Q: What does HSE06 on r2SCAN geometries give for a Zn atom (bonded to 4 O; 3.89 Å from the defect) at an O vacancy holding two H (charge 0; as two H on metals; the missing O was bonded to 1 In, 1 Ga and 2 Zn; nearest metals In at 2.1 Å, Zn at 2.1 Å, Zn at 2.1 Å, Ga at 2.5 Å and Zn at 3.4 Å) in a-InGaZnO (In:Ga:Zn = 1:1:2) (remark: such values missed their lab check; a learned potential made the glass)?
A: The ⁶⁷Zn NQCC (C_Q) is 23.3 MHz.

Task: estimate the HSE06 on r2SCAN geometries result for a Zn atom (bonded to 5 O; 2.88 Å from the defect) at two interstitial H from a split H2 (charge 0; as one H on metal and a hydroxyl; the metals nearest to either H are Zn at 1.6 Å, Ga at 2.4 Å, Zn at 2.5 Å, Ga at 2.6 Å and Zn at 2.7 Å) in low-density amorphous InGaZnO4 (5.53 g/cm³) (remark: such values missed their lab check; a learned potential made the glass; the sign means little, as η is near 1).
Answer: ⁶⁷Zn NQCC (C_Q) 17.8 MHz

Task: estimate the r²SCAN result for a Zn atom (bonded to 4 O at 1.94 to 2.03 Å) (the higher in coupling of 2 such) in a-GaZnO (Ga:Zn = 1:5) (defect-free, quenched sample 7) (remark: such values missed their lab check; a learned potential made the glass).
Answer: ⁶⁷Zn NQCC (C_Q) 22.4 MHz and electric field gradient asymmetry parameter 0.35

Task: estimate the LAK on r2SCAN geometries result for a Zn atom (bonded to 5 O; to 4 O without the defect; 3.80 Å from the defect) at interstitial H (charge -1; as H on metal; nearest metals Zn at 1.6 Å, Zn at 1.7 Å, Zn at 2.4 Å, Zn at 2.5 Å and In at 3.1 Å) in a-InZnO (In:Zn = 1:5) (remark: such values missed their lab check; a learned potential made the glass; usually not the lowest form at this charge).
Answer: ⁶⁷Zn NQCC (C_Q) -21.5 MHz

Q: What does HSE06 on r2SCAN geometries give for a Zn atom (bonded to 4 O at 2.00 to 2.07 Å) in amorphous In-Ga-Zn oxide (In:Ga:Zn = 3:1:1) (defect-free, quenched sample 5) (remark: such values missed their lab check; a learned potential made the glass)?
A: The ⁶⁷Zn NQCC (C_Q) is 9.5 MHz.

Q: What does r²SCAN give for a Zn atom (bonded to 3 O; to 4 O without the defect; 1.63 Å from the defect) at an O vacancy (charge 0; the missing O was bonded to 1 In, 1 Ga and 2 Zn; nearest metals Ga at 1.4 Å, Zn at 1.6 Å, Zn at 1.7 Å, In at 2.7 Å and Zn at 3.3 Å) in a-InGaZnO (In:Ga:Zn = 5:1:6) (remark: such values missed their lab check; a learned potential made the glass)?
A: The ⁶⁷Zn NQCC (C_Q) is 17.6 MHz and the electric field gradient asymmetry parameter is 0.49.

Task: estimate the LAK on r2SCAN geometries result for a Zn atom (with a share of the trapped electrons; neighbours O at 1.90, 2.03 and 2.15 Å; nearest metal Ga at 2.41 Å; 1.73 Å from the defect) at an O vacancy (charge 0; the missing O was bonded to 2 In, 1 Ga and 1 Zn; nearest metals Zn at 1.7 Å, Ga at 2.0 Å, In at 2.4 Å, In at 2.6 Å and Ga at 3.2 Å) in a-InGaZnO (In:Ga:Zn = 4:1:1) (remark: such values missed their lab check; a learned potential made the glass).
Answer: ⁶⁷Zn NQCC (C_Q) 28.0 MHz and electric field gradient asymmetry parameter 0.46

Q: What does HSE06 on r2SCAN geometries give for a Zn atom (bonded to 4 O; 3.70 Å from the defect) at an O vacancy holding two H (charge 0; as two H on metals; the missing O was bonded to 1 In, 1 Ga and 1 Zn; nearest metals Ga at 1.8 Å, Zn at 1.9 Å, In at 2.2 Å, Ga at 3.2 Å and Ga at 3.5 Å) in a-InGaZnO (In:Ga:Zn = 3:2:1) (remark: such values missed their lab check; a learned potential made the glass)?
A: The ⁶⁷Zn NQCC (C_Q) is -19.9 MHz.

Q: What does HSE06 on r2SCAN geometries give for a Zn atom (bonded to 4 O at 1.89 to 2.04 Å) in a-InGaZnO (In:Ga:Zn = 2:1:3) (defect-free, quenched sample 3) (remark: such values missed their lab check; a learned potential made the glass)?
A: The ⁶⁷Zn NQCC (C_Q) is 21.2 MHz.

Task: estimate the HSE06 on r2SCAN geometries result for a Zn atom (bonded to 4 O; 2.35 Å from the defect) at an O vacancy with one H 3.9 Å away (charge -1; as H on metal; the missing O was bonded to 4 Zn; the metals nearest to the vacant site are Zn at 1.6 Å, Zn at 1.8 Å, Zn at 1.9 Å, Zn at 2.1 Å and Zn at 2.9 Å) in amorphous Ga-Zn oxide (Ga:Zn = 1:2) (remark: such values missed their lab check; a learned potential made the glass; it may ionize in a larger cell; metals trap two of the electrons, and in HSE06 such forms are almost never as stable as charge +1).
Answer: ⁶⁷Zn NQCC (C_Q) 29.8 MHz

Q: What does HSE06 on r2SCAN geometries give for a Zn atom (bonded to 5 O at 1.87 to 2.40 Å) in a-GaZnO (Ga:Zn = 2:1) (defect-free, quenched sample 3) (remark: such values missed their lab check; a learned potential made the glass)?
A: The ⁶⁷Zn NQCC (C_Q) is -28.5 MHz.

Q: What does r²SCAN give for a Zn atom (bonded to 5 O; 2.94 Å from the defect) at an O vacancy holding one H (charge +1; as H on metal; the missing O was bonded to 3 In; nearest metals In at 2.0 Å, In at 2.3 Å, In at 2.3 Å, Zn at 3.0 Å and In at 3.4 Å) in amorphous In-Zn oxide (In:Zn = 5:1) (remark: such values missed their lab check; a learned potential made the glass)?
A: The ⁶⁷Zn NQCC (C_Q) is 13.3 MHz and the electric field gradient asymmetry parameter is 0.78.